First-principles data

Crystal & Case & Functional & Remark & Result \\
\hline
acid hydrolysis of the Si-C bond of SiF3-CH2Cl by H3O⁺ in water (cluster model of an as-deposited or plasma-treated low-k film) & 3 further explicit waters, etchant at 1 mol/L, associative path & DLPNO-CCSD(T)/CBS//B3LYP-D4 plus ωB97M-V/SMD solvation & this method missed its lab check; the change with temperature is unreliable; probably too high, as the hydronium must stay beside the bond & log10 of the Eyring rate constant per bond (s⁻¹) at 80 °C and 1 M etchant -17.6; log10 of the Eyring rate constant per bond (s⁻¹) at 160 °C and 1 M etchant -14.0 \\
the aqueous cleavage of the Ge-Si bond of Ge(SiH3)(OH)2-SiH3 (a cluster model of SiGe) by water & 2 further explicit waters, in pure water, direct path with no adduct & PBE0-D3(BJ)/SMD//B3LYP-D4 & this method missed its lab check; the change with temperature is unreliable; ωB97M-V's barriers for Ge and SiGe are far above those from measured etch rates & log10 of the per-bond transition state theory rate in s⁻¹ at 80 °C in pure H2O -11.9; log10 of the per-bond transition state theory rate in s⁻¹ at 160 °C in pure H2O -8.8 \\
attack by HF(aq) on the SiON model cluster Si(OH)3-OSi(NH2)3 with rupture of the Si–O bond & 3 further explicit waters, etchant at 1 mol/L, associative path & r2SCAN-D4/SMD//B3LYP-D4 & this method missed its lab check; the change with temperature is unreliable & log10 of the Eyring rate constant per bond (s⁻¹) at 80 °C and 1 M etchant 6.2 \\
reaction of H3O⁺(aq) with the SiO2 model cluster Si(OSiH3)2(OH)-OH that hydrolyzes the Si–O bond & 3 further explicit waters, etchant at 1 mol/L, associative path & LC-ωPBE-D3(BJ)/SMD//B3LYP-D4 & this method missed its lab check; the change with temperature is unreliable; probably too high, as the hydronium must stay beside the bond & log10 of the Eyring rate constant per bond (s⁻¹) at 80 °C and 1 M etchant 0.6; log10 of the Eyring rate constant per bond (s⁻¹) at 160 °C and 1 M etchant 1.1 \\
the aqueous oxidation of the Si-H bond of SiH2(GeH3)-H (a cluster model of SiGe) by H2O2 with HCl & 3 further explicit waters, etchant at 1 mol/L, its parts already together, one-step oxidation & LC-ωPBE-D3(BJ)/SMD//B3LYP-D4 & this method missed its lab check; the change with temperature is unreliable & log10 of the Eyring rate constant per bond (s⁻¹) at 80 °C and 1 M preassociated etchant -12.7 \\
the aqueous cleavage of the Ta-O bond of TaO(OH)2-OTaO(OH)2 (a cluster model of Ta2O5) by water & 2 further explicit waters, in pure water, hydrolysis & ωB97M-V/C-PCM//B3LYP-D4 & this method missed its lab check; the change with temperature is unreliable; rough, as its top isn't a saddle; the metal has fewer neighbors than in many solids, so may react far more easily than its film; the metal may hold too few waters; ωB97M-V's barriers on metals are below measured ones; forms with a further bridge, which can be much lower, were left out & log10 of the per-bond transition state theory rate in s⁻¹ at 80 °C in pure H2O 2.2; log10 of the per-bond transition state theory rate in s⁻¹ at 160 °C in pure H2O 4.2 \\
H2O2-mediated Sn–O bond scission in the SnO2 model cluster Sn(OH)2F-OSn(OH)3 in water without cleavage of the etchant's O–O bond & 3 further explicit waters, etchant at 1 mol/L, a path on which the metal first binds the new group & LC-ωPBE-D3(BJ)/SMD//B3LYP-D4 & this method missed its lab check; the change with temperature is unreliable; the metal has fewer neighbors than in many solids, so may react far more easily than its film; the metal may hold too few waters; ωB97M-V's barriers on metals are below measured ones; forms with a further bridge, which can be much lower, were left out & log10 of the Eyring rate constant per bond (s⁻¹) at 80 °C and 1 M etchant 5.6 \\
Si–Ge scission in SiGe by F⁻(aq) with NH4⁺(aq) (cluster model: SiH2(OH)-GeH3) & 3 further explicit waters, etchant at 1 mol/L, its parts already together, associative path & r2SCAN-D4/SMD//B3LYP-D4 & this method missed its lab check; the change with temperature is unreliable; ωB97M-V's barriers for Ge and SiGe are far above those from measured etch rates & log10 of the Eyring rate constant per bond (s⁻¹) at 80 °C and 1 M preassociated etchant 5.6 \\
HF2⁻-induced Si–Si cleavage of Si(OH)3-Si(SiH3)3 in water (cluster model for Si) & 3 further explicit waters, etchant at 1 mol/L, associative path & PBE0-D3(BJ)/SMD//B3LYP-D4 & this method missed its lab check; the change with temperature is unreliable & log10 of the Eyring rate constant per bond (s⁻¹) at 80 °C and 1 M etchant 3.8 \\
aqueous cleavage of the Si-H bond of Si-H at a corner of a ten-atom cage cut from silicon and capped with H, as on a (111) face (a cluster model of silicon) by water (helped by H3PO4) & 3 further explicit waters, etchant at 1 mol/L, associative path & r2SCAN-D4/SMD//B3LYP-D4 & this method missed its lab check; the change with temperature is unreliable & log10 of the Eyring rate constant per bond (s⁻¹) at 80 °C and 1 M etchant -8.6; log10 of the Eyring rate constant per bond (s⁻¹) at 160 °C and 1 M etchant -6.5 \\
the aqueous cleavage of the Ge-Ge bond of Ge(GeH3)(OH)2-GeH3 (a cluster model of germanium) by OH⁻ & 1 further explicit water, etchant at 1 mol/L, associative path & r2SCAN-D4/SMD//B3LYP-D4 & this method missed its lab check; the change with temperature is unreliable; with so few waters the barrier may be far off; ωB97M-V's barriers for Ge and SiGe are far above those from measured etch rates & log10 of the Eyring rate constant per bond (s⁻¹) at 80 °C and 1 M etchant 5.2 \\
wet-etch step in which HF in water breaks the Y-O bond of the Y2O3 cluster model Y(OH)2(H2O)-OY(OH)2(H2O) & 3 further explicit waters, etchant at 1 mol/L, a path on which the metal first binds the new group & r2SCAN-D4/SMD//B3LYP-D4 & this method missed its lab check; the change with temperature is unreliable; the metal has fewer neighbors than in many solids, so may react far more easily than its film; the metal may hold too few waters; ωB97M-V's barriers on metals are below measured ones; forms with a further bridge, which can be much lower, were left out & log10 of the Eyring rate constant per bond (s⁻¹) at 80 °C and 1 M etchant 7.2 \\